Computed values

Task: estimate the GGA-PBEsol result for tetragonal Mn2 Pd9 Y1 (P4/mmm, no. 123) (remark: not the ground state).
Answer: a 3.938 Å and lattice constant c 11.69 Å

Q: What does r²SCAN give for tetragonal La2 Mg1 N1 Y1 (P4/mmm, no. 123)?
A: The a is 5.242 Å and the lattice constant c is 4.788 Å.

Q: What does r²SCAN give for tetragonal Pd1 Si2 Ti2 (P4/mbm, no. 127)?
A: The a is 6.239 Å, the lattice constant c is 3.780 Å, the calculated density is 5.831 g/cm3, the average nearest-neighbour interatomic distance is 2.450 Å and the shortest nearest-neighbor distance is 2.322 Å.

Q: What does r²SCAN give for monoclinic Co8 Ni1 Pd2 (C2/m, no. 12)?
A: The a is 12.91 Å, the lattice parameter b is 3.639 Å, the lattice constant c is 5.623 Å, the calculated density is 9.659 g/cm3, the average nearest-neighbour interatomic distance is 2.437 Å and the lattice parameter β (conventional cell) is 104.8 °.